According to optB88-vdW, a Br substitutional on Te in moncheite (platinum ditelluride) (1 out of 18) has a density of electronic states g(E) within roughly 0.4 eV on either side of the Fermi level of 0.411 states/eV per atom.
According to DFT-LDA, intermetallic W₂Mo (space group Cmme) has a density of electronic states g(E) within roughly 0.2 eV on either side of the Fermi level of 0.537 states/eV per atom.
According to rVV10, ordered GeS₀.₂₅Se₀.₃₇₅Te₀.₃₇₅ (space group Pm) has an E_form of -0.21 eV atom⁻¹.
At the DFT (r2SCAN) level, a N substitutional on S (next to 5 Zr) in ordered Hf₀.₂₅Zr₀.₇₅SiS (space group I4mm) (1 out of 8) shows a lattice constant a of 4.954 Å, a unit-cell edge length c of 16.19 Å, a mean dopant-site bond length (CN = 5) of 2.527 Å and a lattice volume change on a per-atom basis of -2.417 %.
According to MS2, B4N3As (space group Pmm2) has a density of electronic states g(E) within roughly 0.4 eV on either side of the Fermi level of 0.015 states/eV per atom.
At the DFT (PBEsol) level, HfZrTiN₃ (hafnium zirconium titanium nitride) (space group Imm2) shows a volume of 10.9 Å^3/atom.
According to DFT (PBEsol), TaV₂C₃ (tantalum vanadium carbide) (space group P-62c) has a density of electronic states g(E) within roughly 0.4 eV on either side of the Fermi level of 0.763 states/eV per atom, a spin polarization P close to the Fermi level of -0.24 % and a largest single-site spin moment (m_max) of 0.632 μB.
According to DFT (r2SCAN), a neutral Zr-site vacancy in ordered Hf₀.₆Zr₀.₄N (space group R-3m) (supercell of 30 atoms) has a mean outward relaxation of the nearest neighbours around the defect of 0.056 Å and a largest displacement of a host atom of 0.080 Å.